First-principles data

Lu4Cu3ZnSn4 (space group P63/mmc); r2SCAN; volume: 21.5 Å³ per atom
PbBi3 (space group C2/m); r²SCAN+rVV10; density: 10.24 g/cm³; energy above competing phases: 35 meV/atom; cohesive energy: 2.65 eV/atom; states at Fermi level: 0.22 per eV per atom
CaHfO₃ (space group Cmcm, orthorhombic); r2SCAN; shear modulus: 78 GPa; Young's modulus: 199 GPa
Ca₃MgB₈O₁₆ (space group P2₁, monoclinic); r2SCAN; energy of formation: -2.87 eV per atom